- La2O3(0001) (hexagonal, hydroxylated, 10.0 OH/nm²), surface O atom (bonded to H and 3 La; 0.3 Å below the adsorbate-free surface's top heavy atom) beside the adsorbed product of the step O-H* + TaCl5 → O-TaCl4* + HCl, coverage 0.83 per nm²: r2SCAN ΔSCF on r2SCAN+rVV10 geometries (remark: its lab check passed, but had no case like this; one of several forms of this termination; the surface is metastable, as it has a lower form; the substrate's O line converged slowly; the product may have lower forms) O 1s BE shift from the substrate line (initial-state part only) 0.82 eV